* InP [No. 216], under equibiaxial tensile strain in the (111) plane, relaxed along the normal: r2SCAN d(In–P) of the most stretched bond at biaxial strain ε = 0% 2.558 Å, d(In–P) of the most stretched bond at biaxial strain ε = 0.8% 2.570 Å, d(In–P) of the most stretched bond at biaxial strain ε = 2% 2.589 Å, d(In–P) of the most stretched bond at biaxial strain ε = 4% 2.623 Å, d(In–P) of the most stretched bond at biaxial strain ε = 6% 2.661 Å, d(In–P) of the most stretched bond at biaxial strain ε = 8% 2.700 Å